TASK run on HgMnSe2 (R3m) (remark: not the ground state) finished: magnetic moment = 1.25 μB per atom